Crystal & Case & Functional & Remark & Result \\
\hline
amorphous HfO2 with 6.7 OH per nm² & band of the O-H stretch of OH bonded to Hf (one mode per cell), 1.2 nm² cell & GGA-PBEsol & such values missed their lab check in r2SCAN+rVV10; one small patch, and a learned potential made the glass & harmonic frequency 3746 cm-1 \\
pair of neutral Ge atoms in vacuum & lowest-energy state found, separate α and β spatial orbitals & scalar-relativistic r2SCAN & - & ⟨S²⟩ at 2 Å 2.01 \\